Simulation summary

Task: estimate the r²SCAN result for the 30° Shockley partial in ZnS in F-43m (Burgers vector 1/6⟨112⟩, line along ⟨110⟩, glide plane (111), core structure: glide set, unreconstructed, dipole array with cores 18 Å apart) (remark: not checked against measurements).
Answer: shortest Zn-S bond (at the S core) 2.24 Å and longest Zn-S bond (at the S core) 2.51 Å